When an isolated system of one neutral boron atom and one neutral scandium atom (lowest electronic state found, relative to the separated-atom limit) is calculated with scalar-relativistic MP2 (remark: not checked against measurements), the interaction energy at a separation of 1.4 Å is 2.396 eV, the interaction energy at a separation of 1.5 Å is 0.980 eV, the interaction energy at a separation of 1.6 Å is 0.043 eV and the interaction energy at a separation of 1.8 Å is -1.048 eV. When an isolated system of one neutral copper atom and one neutral strontium atom (lowest electronic state found, relative to the separated-atom limit) is calculated with scalar-relativistic PBE0 (remark: not checked against measurements), the interaction energy at a separation of 1.2 Å is 46.32 eV, the interaction energy at a separation of 1.3 Å is 29.85 eV, the interaction energy at a separation of 1.4 Å is 19.33 eV, the interaction energy at a separation of 1.5 Å is 12.62 eV, the interaction energy at a separation of 1.6 Å is 8.268 eV and the interaction energy at a separation of 1.8 Å is 3.395 eV. When an isolated system of one neutral cobalt atom and one neutral selenium atom (lowest electronic state found, relative to the separated-atom limit) is calculated with scalar-relativistic MP2 (remark: not checked against measurements; less sure, as one determinant describes the pair poorly), the interaction energy at a separation of 0.9 Å is 166.0 eV, the interaction energy at a separation of 1.8 Å is -0.858 eV and the interaction energy at a separation of 2 Å is -2.290 eV. We ran scalar-relativistic CCSD(T) on an isolated system of one neutral beryllium atom and one neutral yttrium atom (lowest electronic state found, relative to the separated-atom limit) (remark: not checked against measurements; less sure, as one determinant describes the pair poorly) and found that its interaction energy at a separation of 1.3 Å is 12.14 eV, its interaction energy at a separation of 1.4 Å is 8.732 eV, its interaction energy at a separation of 1.5 Å is 6.495 eV, its interaction energy at a separation of 1.6 Å is 4.945 eV and its interaction energy at a separation of 1.8 Å is 2.802 eV. When an isolated system of one neutral sulfur atom and one neutral zinc atom (lowest electronic state found, relative to the separated-atom limit) is calculated with scalar-relativistic PBE0 (remark: not checked against measurements), the interaction energy at a separation of 1.8 Å is -0.711 eV and the interaction energy at a separation of 2 Å is -1.422 eV. When an isolated system of one neutral chromium atom and one neutral rhodium atom (lowest electronic state found, relative to the separated-atom limit) is calculated with scalar-relativistic LDA (remark: not checked against measurements), the interaction energy at a separation of 2 Å is -3.879 eV. When an isolated system of one neutral molybdenum atom and one neutral barium atom (lowest electronic state found, relative to the separated-atom limit) is calculated with scalar-relativistic Hartree-Fock (remark: not checked against measurements), the interaction energy at a separation of 0.35 Å is 8812.3 eV, the interaction energy at a separation of 0.4 Å is 6078.3 eV, the interaction energy at a separation of 0.45 Å is 4385.9 eV, the interaction energy at a separation of 0.5 Å is 3260.1 eV, the interaction energy at a separation of 0.6 Å is 1867.0 eV and the interaction energy at a separation of 0.7 Å is 1086.0 eV. When an isolated system of one neutral arsenic atom and one neutral hafnium atom (lowest electronic state found, relative to the separated-atom limit) is calculated with scalar-relativistic r2SCAN (remark: not checked against measurements), the interaction energy at a separation of 0.35 Å is 8230.1 eV, the interaction energy at a separation of 0.4 Å is 5566.8 eV, the interaction energy at a separation of 0.45 Å is 3904.3 eV, the interaction energy at a separation of 0.5 Å is 2808.4 eV, the interaction energy at a separation of 0.6 Å is 1492.5 eV and the interaction energy at a separation of 0.7 Å is 818.6 eV. When an isolated system of one neutral vanadium atom and one neutral cadmium atom (lowest electronic state found, relative to the separated-atom limit) is calculated with scalar-relativistic Hartree-Fock (remark: not checked against measurements), the interaction energy at a separation of 0.6 Å is 1029.1 eV, the interaction energy at a separation of 0.7 Å is 580.7 eV, the interaction energy at a separation of 0.8 Å is 347.1 eV, the interaction energy at a separation of 0.9 Å is 218.8 eV, the interaction energy at a separation of 1 Å is 143.4 eV and the interaction energy at a separation of 1.1 Å is 96.62 eV. We ran scalar-relativistic PBE0 on an isolated system of one neutral silver atom and one neutral gold atom (lowest electronic state found, relative to the separated-atom limit) (remark: not checked against measurements) and found that its interaction energy at a separation of 0.4 Å is 8228.0 eV, its interaction energy at a separation of 0.45 Å is 5722.6 eV, its interaction energy at a separation of 0.5 Å is 4103.7 eV, its interaction energy at a separation of 0.6 Å is 2262.4 eV, its interaction energy at a separation of 0.7 Å is 1300.1 eV and its interaction energy at a separation of 0.8 Å is 763.0 eV. When an isolated system of one neutral neon atom and one neutral hafnium atom (lowest electronic state found, relative to the separated-atom limit) is calculated with scalar-relativistic Hartree-Fock (remark: not checked against measurements; lacks spin-orbit coupling, which matters here), the interaction energy at a separation of 1.4 Å is 14.61 eV, the interaction energy at a separation of 1.5 Å is 9.701 eV, the interaction energy at a separation of 1.6 Å is 6.545 eV, the interaction energy at a separation of 1.8 Å is 3.146 eV, the interaction energy at a separation of 2 Å is 1.660 eV and the interaction energy at a separation of 2.2 Å is 1.004 eV. When an isolated system of one neutral neon atom and one neutral iridium atom (lowest electronic state found, relative to the separated-atom limit) is calculated with scalar-relativistic MP2 (remark: not checked against measurements), the interaction energy at a separation of 0.3 Å is 4709.8 eV, the interaction energy at a separation of 0.35 Å is 3142.0 eV, the interaction energy at a separation of 0.4 Å is 2183.7 eV, the interaction energy at a separation of 0.45 Å is 1562.4 eV, the interaction energy at a separation of 0.5 Å is 1135.3 eV and the interaction energy at a separation of 0.6 Å is 616.7 eV. We ran scalar-relativistic MP2 on an isolated system of one neutral germanium atom and one neutral barium atom (lowest electronic state found, relative to the separated-atom limit) (remark: not checked against measurements) and found that its interaction energy at a separation of 2.6 Å is -0.889 eV. When an isolated system of one neutral cadmium atom and one neutral indium atom (lowest electronic state found, relative to the separated-atom limit) is calculated with scalar-relativistic PBE0 (remark: not checked against measurements), the interaction energy at a separation of 2.4 Å is 0.458 eV, the interaction energy at a separation of 2.6 Å is -0.052 eV and the interaction energy at a separation of 2.8 Å is -0.251 eV. We ran scalar-relativistic PBE0 on a homonuclear pair of neutral titanium atoms in isolation (lowest electronic state found, relative to the separated-atom limit) (remark: not checked against measurements) and found that its interaction energy at a separation of 0.2 Å is 9219.1 eV, its interaction energy at a separation of 0.25 Å is 5767.2 eV, its interaction energy at a separation of 0.3 Å is 3762.2 eV, its interaction energy at a separation of 0.35 Å is 2528.3 eV, its interaction energy at a separation of 0.4 Å is 1756.4 eV and its interaction energy at a separation of 0.45 Å is 1264.6 eV. We ran scalar-relativistic Hartree-Fock on an isolated system of one neutral sodium atom and one neutral titanium atom (lowest electronic state found, relative to the separated-atom limit) (remark: not checked against measurements) and found that its interaction energy at a separation of 0.125 Å is 11909.3 eV, its interaction energy at a separation of 0.15 Å is 8664.4 eV, its interaction energy at a separation of 0.2 Å is 4971.0 eV, its interaction energy at a separation of 0.25 Å is 3108.6 eV, its interaction energy at a separation of 0.3 Å is 2095.2 eV and its interaction energy at a separation of 0.35 Å is 1495.4 eV. When an isolated system of one neutral cobalt atom and one neutral copper atom (lowest electronic state found, relative to the separated-atom limit) is calculated with scalar-relativistic Hartree-Fock (remark: not checked against measurements), the interaction energy at a separation of 2 Å is 1.387 eV. We ran scalar-relativistic LDA on an isolated system of one neutral silicon atom and one neutral yttrium atom (lowest electronic state found, relative to the separated-atom limit) (remark: not checked against measurements) and found that its interaction energy at a separation of 0.2 Å is 10153.3 eV, its interaction energy at a separation of 0.25 Å is 6246.6 eV, its interaction energy at a separation of 0.3 Å is 4065.0 eV, its interaction energy at a separation of 0.35 Å is 2791.1 eV, its interaction energy at a separation of 0.4 Å is 2006.4 eV and its interaction energy at a separation of 0.45 Å is 1481.8 eV. We ran scalar-relativistic ωB97M-V on an isolated system of one neutral phosphorus atom and one neutral krypton atom (lowest electronic state found, relative to the separated-atom limit) (remark: not checked against measurements) and found that its interaction energy at a separation of 3 Å is 0.240 eV, its interaction energy at a separation of 3.25 Å is 0.091 eV and its interaction energy at a separation of 3.5 Å is 0.025 eV. We ran scalar-relativistic MP2 on an isolated system of one neutral manganese atom and one neutral iron atom (lowest electronic state found, relative to the separated-atom limit) (remark: not checked against measurements; far from CCSD(T), as second order isn't enough) and found that its interaction energy at a separation of 1 Å is 49.74 eV, its interaction energy at a separation of 1.1 Å is 24.25 eV and its interaction energy at a separation of 1.2 Å is 9.834 eV. We ran scalar-relativistic r2SCAN on an isolated system of one neutral hydrogen atom and one neutral tin atom (lowest electronic state found, relative to the separated-atom limit) (remark: not checked against measurements) and found that its interaction energy at a separation of 0.05 Å is 9349.9 eV, its interaction energy at a separation of 0.07 Å is 5837.4 eV, its interaction energy at a separation of 0.1 Å is 3391.3 eV, its interaction energy at a separation of 0.125 Å is 2343.4 eV, its interaction energy at a separation of 0.15 Å is 1706.6 eV and its interaction energy at a separation of 0.2 Å is 1014.8 eV. When an isolated system of one neutral carbon atom and one neutral magnesium atom (lowest electronic state found, relative to the separated-atom limit) is calculated with scalar-relativistic MP2 (remark: not checked against measurements), the interaction energy at a separation of 0.7 Å is 76.83 eV, the interaction energy at a separation of 0.8 Å is 49.71 eV, the interaction energy at a separation of 0.9 Å is 33.86 eV, the interaction energy at a separation of 1 Å is 23.79 eV, the interaction energy at a separation of 1.1 Å is 16.84 eV and the interaction energy at a separation of 1.2 Å is 11.82 eV. When an isolated system of one neutral nitrogen atom and one neutral chromium atom (lowest electronic state found, relative to the separated-atom limit) is calculated with scalar-relativistic PBE0 (remark: not checked against measurements), the interaction energy at a separation of 0.8 Å is 57.17 eV, the interaction energy at a separation of 0.9 Å is 30.07 eV, the interaction energy at a separation of 1 Å is 15.09 eV, the interaction energy at a separation of 1.1 Å is 6.447 eV, the interaction energy at a separation of 1.2 Å is 1.408 eV and the interaction energy at a separation of 1.3 Å is -1.373 eV. We ran scalar-relativistic LDA on a homonuclear pair of neutral silver atoms in isolation (lowest electronic state found, relative to the separated-atom limit) (remark: not checked against measurements) and found that its interaction energy at a separation of 0.8 Å is 596.5 eV, its interaction energy at a separation of 0.9 Å is 369.5 eV, its interaction energy at a separation of 1 Å is 238.0 eV, its interaction energy at a separation of 1.1 Å is 154.4 eV, its interaction energy at a separation of 1.2 Å is 100.5 eV and its interaction energy at a separation of 1.3 Å is 64.96 eV.